tetragonal Zr₂Mn₅Sn₃ (space group P4mm) / DFT (r2SCAN) / largest local moment 4.21 μB / magnetisation μ0M 0.63 T / abs(P(EF)) 10 % / energy change from FM to the most stable non-FM ordering -16 meV per magnetic atom
Cu2ZnFe2Al2Te8 (space group Cmm2) / r2SCAN+rVV10 / largest local moment 3.40 μB / magnetisation μ0M 0.00 T / energy change from FM to the most stable non-FM ordering -355.5 meV per magnetic atom
tetragonal Ba₃Mn₂Ni₄As₆ (space group I4/mmm) / DFT (r2SCAN) / largest local moment 3.91 μB / magnetisation μ0M 0.00 T / abs(P(EF)) 0.00 % / energy change from FM to the most stable non-FM ordering -446 meV per magnetic atom
orthorhombic CuHfSnO₅ (space group Cmc2₁) / r2SCAN+rVV10 / largest local moment 0.66 μB / magnetisation μ0M 0.00 T / energy change from FM to the most stable non-FM ordering -13 meV per magnetic atom
BiRuF7 (space group Pnnm) / r2SCAN+rVV10 / largest local moment 1.12 μB / magnetisation μ0M 0.00 T / energy change from FM to the most stable non-FM ordering -5 meV per magnetic atom
tetragonal CaMnTc₂O₆ (space group P4₂/nmc) / r2SCAN+U / largest local moment 4.13 μB / magnetisation μ0M 0.00 T / energy change from FM to the most stable non-FM ordering -181 meV per magnetic atom
cubic Cr₃Al₂C (space group P4₁32) / DFT (r2SCAN) / largest local moment 2.16 μB / magnetisation μ0M 0.34 T / abs(P(EF)) 5 % / energy change from FM to the most stable non-FM ordering -112 meV per magnetic atom
monoclinic CeVO₄ (space group C2/m) / hybrid DFT (HSE06) (remark: the magnetic order is undecided) / largest local moment 0.70 μB / magnetisation μ0M 0.13 T / energy change from FM to the most stable non-FM ordering 0.0 meV per magnetic atom
LaCmAu2 (space group Pmmn) / DFT (r2SCAN) / largest local moment 6.92 μB / magnetisation μ0M 0.00 T / abs(P(EF)) 0.00 % / energy change from FM to the most stable non-FM ordering -28 meV per magnetic atom
monoclinic AgGaSiO₅ (space group P2) / DFT (r2SCAN) (remark: the magnetic order is undecided) / largest local moment 0.56 μB / magnetisation μ0M 0.03 T
orthorhombic Ba₃Ni₂O₅ (space group Cmce) / r2SCAN+U / largest local moment 1.59 μB / magnetisation μ0M 0.00 T / energy change from FM to the most stable non-FM ordering -108 meV per magnetic atom
Cr4Sb2P3 (space group P21) / r2SCAN+rVV10 / largest local moment 2.68 μB / magnetisation μ0M 0.00 T / abs(P(EF)) 0.00 %